Computed values

r2SCAN gives β-Ga2O3 (at 15 GPa) a longest distance from Ga to its first shell of neighbours of 2.017 Å and a change in volume of -7.211 %.
r2SCAN predicts that CsGaSe2 in C2/c (at 0.5 GPa) has a longest distance from Ga to its first shell of neighbours of 2.417 Å and a change in volume of -3.510 %.